Q: What does r2SCAN give for Y2IrSi (Amm2)?
A: The average DOS within approximately ±0.2 eV of the Fermi level is 0.629 states/eV per atom and the mean Fermi velocity ⟨vF⟩ is 3.339 10⁵ m/s.

Q: What does HISS give for CuFePt (No. 44)?
A: The average DOS within approximately ±0.2 eV of the Fermi level is 0.269 states/eV per atom, the electron spin polarization in an energy window around EF is -22.10 % and the maximum local spin moment is 3.481 Bohr magnetons.

Q: What does r2SCAN give for a (10-10)-oriented surface of Mg3Pd2RhY3 (No. 189) (thickness t = 19.0 Å)?
A: The average DOS within approximately ±0.2 eV of the Fermi level is 0.697 states/eV per atom.

Q: What does r2SCAN+rVV10 give for the (001) surface of MnPt2Cu6 (C2/m) (11.1 Å film) (remark: not the ground state)?
A: The average DOS within approximately ±0.2 eV of the Fermi level is 0.297 states/eV per atom, the electron spin polarization in an energy window around EF is -6.34 % and the maximum local spin moment is 3.996 Bohr magnetons.

Task: estimate the LDA result for a (100)-oriented surface of Ga3NPSb (No. 44) (thickness t = 7.3 Å).
Answer: average DOS within approximately ±0.2 eV of the Fermi level 0.132 states/eV per atom

Task: estimate the r2SCAN result for the (0001) surface of Ta5Mo2 (R-3m) (13.0 Å film).
Answer: average DOS within approximately ±0.2 eV of the Fermi level 1.135 states/eV per atom

Q: What does PBEsol give for a (10-10)-oriented surface of SnY4Zn3 (No. 166) (thickness t = 4.4 Å)?
A: The average DOS within approximately ±0.2 eV of the Fermi level is 0.919 states/eV per atom.

Q: What does HISS give for Al2OY6 (No. 225)?
A: The average DOS within approximately ±0.2 eV of the Fermi level is 0.772 states/eV per atom.